Simulation summary

We ran LDA on Mg3HgS2Se2 (space group R3m) and found that its lowest optical phonon at the zone centre (negative if imaginary) is 27.22 cm⁻¹.

When monoclinic Bi2Ti4O11 (bismuth tetratitanate) (space group C2/m) (+2% equibiaxial strain in (001)) is calculated with PET-OMat-S (machine-learned potential), the lowest optical phonon at the zone centre (negative if imaginary) is -55.66 cm⁻¹.

When tetragonal Ba3Lu2O7 (space group I4/mmm) ((110) in-plane biaxial strain of +2%, no out-of-plane cell relaxation) is calculated with PBEsol, the lowest optical phonon at the zone centre (negative if imaginary) is 24.57 cm⁻¹.

When rhombohedral BiPSe3 (space group R3m) (at 3 gigapascals) is calculated with rVV10, the lowest optical phonon at the zone centre (negative if imaginary) is -64.70 cm⁻¹.

When cubic ZrIrAgIn (space group F-43m) is calculated with MACE-MPA-0 (machine-learned potential), the lowest optical phonon at the zone centre (negative if imaginary) is 60.74 cm⁻¹.

We ran PET-OMAD-S (machine-learned potential) on monoclinic HgZn4SeTe4 (space group Cm) (+1.5% equibiaxial strain in (001)) and found that its lowest optical phonon at the zone centre (negative if imaginary) is 25.88 cm⁻¹.

We ran EAM (force field) on hcp aluminium (ε_[0001] = +0.8%, uniaxial) and found that its lowest optical phonon at the zone centre (negative if imaginary) is 129.3 cm⁻¹.

We ran r2SCAN on ScRuCo2C (space group P4/mmm) (+1% biaxial strain in the (001) plane) and found that its lowest optical phonon at the zone centre (negative if imaginary) is 157.0 cm⁻¹.

We ran r2SCAN+D3(BJ)-ATM on NaNCO (space group R-3) and found that its lowest optical phonon at the zone centre (negative if imaginary) is 56.77 cm⁻¹, its mean electronic relative permittivity is 2.046, its long-wavelength refractive index (mean over directions) is 1.430 and its birefringence (extraordinary less ordinary index) is 0.271.

We ran PBEsol on tetragonal CuGa3Sb2Te2 (space group P-4m2) and found that its lowest optical phonon at the zone centre (negative if imaginary) is 45.47 cm⁻¹, its mean lattice thermal conductivity at 300 K is 15.41 W/(m K), its lattice thermal conductivity across the c axis at 300 K is 16.20 W/(m K) and its mean lattice thermal conductivity at 300 K with a single isotope of each element is 15.76 W/(m K).

We ran PBEsol on hexagonal CrNi2 (space group P6_3/mmc) and found that its lowest optical phonon at the zone centre (negative if imaginary) is 75.21 cm⁻¹.

When rhombohedral TlLaSTe (space group R3m) is calculated with r2SCAN, the lowest optical phonon at the zone centre (negative if imaginary) is 43.15 cm⁻¹, the mean lattice thermal conductivity at 300 K is 1.004 W/(m K), the lattice thermal conductivity across the c axis at 300 K is 1.145 W/(m K), the lattice thermal conductivity along the c axis at 300 K is 0.722 W/(m K) and the mean lattice thermal conductivity at 300 K with a single isotope of each element is 1.008 W/(m K).